r2SCAN+SOC run on MgHfPtPd [F-43m], (110) surface, 6.8 Å film finished: vacuum work function = 4.2 eV